Crystal; Space group; Functional; Result
Cs2ZrBr4Cl2; C2/m, #12; r2SCAN+rVV10 shifted to the HSE06 gap; "direct absorption edge (α = 1 μm⁻¹) 4.16 eV; calculated onset–gap separation (E_onset − E_gap) 0.19 eV; direct absorption edge (α = 10 μm⁻¹) 4.22 eV; 589 nm absorption coefficient due to k-conserving transitions 0.00 per μm; ideal solar cell efficiency η (thickness L = 0.5 μm, direct absorption) 0.0 %"
NiRuIr; Imm2, #44; DFT (r2SCAN); bulk resistivity times mean free path along the axis where the product is largest 8.02 ×10⁻¹⁶ Ω m²
RhIr2; P-3m1; DFT (r2SCAN); "total DOS at the Fermi energy calculated with SOC 0.95 per eV per atom; cohesive energy per atom with spin-orbit coupling (SOC) 6.04 eV/atom"
BaPd4In6; P-6m2, #187; DFT (r2SCAN); "rigidity modulus 33.0 GPa; modulus of elasticity 87.7 GPa; Poisson's ratio 0.33; crystal density 8.73 g/cc; inverse volume compressibility 85.8 GPa; AU 0.06"
TlHgBr5; C2/c; r2SCAN+rVV10; centroid of the occupied Br 4p PDOS (E_VBM = 0) -1.57 eV
TaMnRuIr; F-43m, #216; DFT (r2SCAN); "5d orbital population per Ir atom (occupied states) 8.0; Ir 5d-band center vs. EF (occupied states) -3.79 eV"
Ca6P2NCl3; C2/m, #12; hybrid DFT (HSE06); "calculated smallest direct gap 2.69 eV; calculated band gap including spin-orbit coupling 2.57 eV"
Sr3CaN2I2; Cm, #8; r2SCAN+rVV10; "average Sr Bader charge 1.41 e; average Ca Bader charge 1.44 e; average N Bader charge -2.02 e; average I Bader charge -0.82 e"
Sr2CoWO6; P-1, #2; r2SCAN+U; "density of states effective mass for electrons 2.1 m0; conduction band effective density of states Nc at room temperature 7.4e+19 cm^-3; E(next same-spin CB) − E(lowest CB) 0.46 eV; hole effective mass mp* 5.6 m0; hole DOS effective mass 8.3 m0; effective DOS Nv (T = 300 K) 5.9e+20 cm^-3"
C16H12BrClO2S; P-1, #2; hybrid DFT (HSE06); "calculated smallest direct gap 4.27 eV; calculated band gap including spin-orbit coupling 4.14 eV"
TiAuIn2; P4/mmm, #123; DFT (r2SCAN); net magnetic moment μ 0.00 Bohr magnetons per atom
C2H5KN3O4PS; P-1, #2; r2SCAN+rVV10; "ΔE_hull 83 meV/atom; E_coh 4.52 eV/atom; crystal density 1.95 g/cc"